{"formula": "Ca4MgRu", "sg": "#216", "xc": "r²SCAN", "width of the hyperbolic range of photon energy [eV]": 0.00, "chroma C*": 3, "lightness L*": 86, "redness a*": 0.00, "yellowness b*": 3, "least plasma energy over polarisations [eV]": 1.42}